Computed values

compound  symmetry  method  result
Ti4InAlN2  #164  DFT-r2SCAN  net spin moment 0.00 μB/atom
Li4Sn3  #71  DFT-r2SCAN  minimum over directions of the r2SCAN phonon-limited resistivity ρ at 300 K 10.01 μΩ-cm
(111) Zr2CuSi4 surface  #63  DFT-r2SCAN  E_surf 1.82 J/m2
K4MgI6  #229  r2SCAN+rVV10  G 7 GPa; Young's modulus 16 GPa
PbSb2Te4  #166  vdW-DF-cx  atomic volume 32.4 A^3/atom
scheelite ZrGeO4  -  HSE06, on the structure from r2SCAN  high-frequency dielectric constant (HSE06) 4.29
Tm3CS2  Immm  r2SCAN, with independent particles  thin-film extinction coefficient (k) at λ = 365 nm 1.05; film RI at 365 nm 2.39
In4SbAs3  #215  r2SCAN+rVV10  hyperbolic bandwidth 0.00 eV; chroma 3; lightness in CIE L*a*b* colour space 68; red–green coordinate a* 1; b* component in CIE L*a*b* color space 2; solar absorptance of a flat surface 63 %
Cu2Te3  C2/m  DFT-HSE06  net spin moment 0.00 μB/atom
Sr2MgTeO6  #12  DFT-r2SCAN  formation enthalpy -2.57 eV/atom
TlSbP2Se6  #4  r2SCAN+rVV10  atomic volume 27.0 A^3/atom
ZnMnCr4S8  F-43m  DFT-r2SCAN  highest magnetic moment on any atom 4.07 μ_B; net magnetization 0.32 T; energy by which FM order is favored over the best competing order -2.8 meV per magnetic atom